Simulation summary

| Crystal | Space group | System | Method | Remark | Result |
|---|---|---|---|---|---|
| Ga4PAsSb2 | P-4m2 | - | LDA | without LO-TO splitting | highest-frequency Γ mode without LO–TO splitting 331 cm^-1 |
| rhombohedral AuBa<sub>2</sub>P | R-3m | - | MACE-MPA-0 (machine-learned potential) | - | softest optical mode frequency at q = 0 (negative if unstable) 47.36 cm^-1 |
| monoclinic Al<sub>4</sub>SiGe<sub>3</sub>P<sub>4</sub> | Cm | under biaxial strain of -2% in the (001) plane | MACE-MPA-0+D3(BJ) (machine-learned potential) | - | average volume per atom 20.4 Å3/atom |
| Cu2SnTe3 | Cm | - | PET-OMat-S (machine-learned potential) | - | average volume per atom 29.4 Å3/atom |
| orthorhombic Cd<sub>4</sub>Se<sub>3</sub>S | Amm2 | - | HSE06 | - | theoretical E<sub>gap</sub> 1.71 eV |
| monoclinic LaBaN<sub>4</sub> | C2 | - | r²SCAN | - | formation enthalpy -0.83 eV/atom |
| trigonal Al<sub>2</sub>Co<sub>2</sub>Si | P-3m1 | uniaxial strain ∥ [0001]: +2%, transverse dimensions constant | HISS | - | DOS within ~0.2 eV of E<sub>F</sub> 0.386 states/eV per atom; energy relative to the unstrained structure 4.436 meV atom⁻¹; axial stress under uniaxial loading (tensile positive) 5.879 GPa |
| FrK3I4 | Cmmm | - | r²SCAN+D3(BJ)-ATM | - | average volume per atom 48.0 Å3/atom |
| orthorhombic Ir<sub>2</sub>RuVO<sub>8</sub> | Immm | - | HSE06 | - | average volume per atom 10.3 Å3/atom |
| ZnAgCu | I4mm | - | SOGGA11 | doubtful: it relaxed to a cell whose proportions differ from the given one's by over 8% | average volume per atom 15.4 Å3/atom |
| BaSnSSe | Pmm2 | - | r²SCAN | - | formation enthalpy -1.40 eV/atom |
| orthorhombic AlKS<sub>3</sub> | Cmc2<sub>1</sub> | - | LDA | - | formation enthalpy -0.89 eV/atom |
| tetragonal Ta<sub>4</sub>N<sub>3</sub> | I4/mmm | uniaxial strain ∥ [001]: +2.4%, transverse dimensions constant | PBEsol | without LO-TO splitting | highest-frequency Γ mode without LO–TO splitting 572 cm^-1 |
| eta-Sn<sub>4</sub>Au | Ccce | +1.5% [100] uniaxial strain | r²SCAN+rVV10 | - | DOS within ~0.2 eV of E<sub>F</sub> 0.413 states/eV per atom |
| tetragonal Al<sub>2</sub>MoTi<sub>3</sub> | P4/mmm | using the Ti<sub>3</sub>MoGa<sub>2</sub> cell parameters | HISS | - | DOS within ~0.2 eV of E<sub>F</sub> 0.359 states/eV per atom |
| CuAuAl2O4 | P-6m2 | 1 + 1 superlattice | r²SCAN | - | electron effective mass m* 0.72 m0 |